First-principles data

According to SevenNet-0 (machine-learned potential), InAlS<sub>3</sub> (R3c) has a formation energy of -0.74 eV/atom.
At the r²SCAN+rVV10 level, the (110) surface of FeCoMn2 (F-43m) (4.0 Å film) shows a magnetic moment of 3.19 μB/atom.